Relaxed structures from a DFT study of gaseous NbCl5(PMe3); name: pentachloro(trimethylphosphine)niobium

They can include metastable forms and fragments. An ion may have rearranged or come apart. Learned potentials proposed many of the starting structures.

The neutral form of NbCl5(PMe3) (3 C, 5 Cl, 9 H, 1 Nb and 1 P atoms, singlet), relaxed in ωB97X-D3(BJ):
19
pbc="F F F"
Nb -1.771 0.752 1.265
Cl -0.073 2.25 1.837
Cl -0.911 -0.785 2.776
Cl -2.967 -0.98 0.302
Cl -2.2 1.999 -0.645
Cl -3.366 1.66 2.618
C 0.894 1.095 -1.373
P 0.255 -0.125 -0.197
C 1.711 -0.599 0.772
C -0.099 -1.584 -1.211
H 0.131 1.31 -2.132
H 1.803 0.709 -1.859
H 1.126 2.026 -0.839
H 2.548 -0.837 0.1
H 1.472 -1.474 1.39
H 1.991 0.231 1.435
H 0.794 -1.884 -1.778
H -0.92 -1.354 -1.903
H -0.42 -2.409 -0.559

The cation of NbCl5(PMe3) (3 C, 5 Cl, 9 H, 1 Nb and 1 P atoms, charge +1, doublet), relaxed in ωB97X-D3(BJ):
19
pbc="F F F"
Nb -2.059 0.735 1.357
Cl -0.165 2.043 1.765
Cl -0.99 -0.899 2.57
Cl -3.217 -0.945 0.351
Cl -2.218 1.874 -0.626
Cl -3.532 1.638 2.71
C 0.993 1.154 -1.427
P 0.497 -0.125 -0.281
C 1.867 -0.582 0.773
C -0.147 -1.554 -1.149
H 0.185 1.359 -2.14
H 1.884 0.791 -1.968
H 1.244 2.071 -0.877
H 2.7 -0.89 0.118
H 1.582 -1.416 1.427
H 2.176 0.278 1.381
H 0.666 -1.963 -1.774
H -0.991 -1.257 -1.786
H -0.477 -2.312 -0.425

The anion of NbCl5(PMe3) (3 C, 5 Cl, 9 H, 1 Nb and 1 P atoms, charge -1, doublet), relaxed in ωB97X-D3(BJ):
19
pbc="F F F"
Nb -1.762 0.729 1.245
Cl 0.016 2.226 1.811
Cl -1.027 -0.85 2.929
Cl -2.943 -1.033 0.208
Cl -2.368 2.133 -0.633
Cl -3.355 1.73 2.684
C 0.884 1.089 -1.384
P 0.243 -0.125 -0.193
C 1.711 -0.597 0.769
C -0.039 -1.595 -1.228
H 0.081 1.342 -2.091
H 1.76 0.695 -1.923
H 1.152 2.004 -0.839
H 2.532 -0.916 0.108
H 1.431 -1.411 1.453
H 2.024 0.262 1.378
H 0.873 -1.872 -1.78
H -0.857 -1.385 -1.931
H -0.356 -2.426 -0.582
